{"compound": "the reaction cyclo[CH2CH2CH2CH2CH2]* → cyclo[CH2CH2CH2CH2CH]* + H* on Ru(10-15)", "method": "rev-vdW-DF2", "C-H bond length in the transition state (breaking bond) [Å]": 1.42, "magnitude of the imaginary vibrational wavenumber at the saddle point, slab kept rigid [cm^-1]": 636, "Q_ads^TS (Bader, net) [e]": 0.00, "zero-point energy contribution to the forward activation barrier [eV]": -0.16}
{"compound": "formation of cyclo[C(CH₃)CH₂CH₂CH₂CH₂CH]* and H* from cyclo[C(CH₃)CH₂CH₂CH₂CH₂CH₂]* on the Mo(110) facet", "method": "rev-vdW-DF2", "C-H bond length in the transition state (breaking bond) [Å]": 1.49, "magnitude of the imaginary vibrational wavenumber at the saddle point, slab kept rigid [cm^-1]": 763, "Q_ads^TS (Bader, net) [e]": -0.52, "zero-point energy contribution to the forward activation barrier [eV]": -0.12}
{"compound": "HCOOH* dissociation to COOH* + H* at the (111) surface of rhodium", "method": "rev-vdW-DF2", "remark": "the saddle is mainly another motion than the bond's breaking", "C-H bond length in the transition state (breaking bond) [Å]": 1.15, "magnitude of the imaginary vibrational wavenumber at the saddle point, slab kept rigid [cm^-1]": 145, "Q_ads^TS (Bader, net) [e]": -0.20, "zero-point energy contribution to the forward activation barrier [eV]": -0.06}
{"compound": "the reaction CH3CH2CH2C* → CH2CH2CH2C* + H* on Ir(111)", "method": "rev-vdW-DF2", "C-H bond length in the transition state (breaking bond) [Å]": 1.53, "magnitude of the imaginary vibrational wavenumber at the saddle point, slab kept rigid [cm^-1]": 817, "Q_ads^TS (Bader, net) [e]": -0.17, "zero-point energy contribution to the forward activation barrier [eV]": -0.14}